## amorphous InGaZnO4, In atom (bonded to 5 O at 2.07 to 2.18 Å), defect-free, quenched sample 7
r2SCAN meta-GGA results
remark: such values missed their lab check, which had only other elements; a learned potential made the glass
quadrupole coupling C_Q of ¹¹⁵In: 171 MHz
field-gradient asymmetry η: 0.71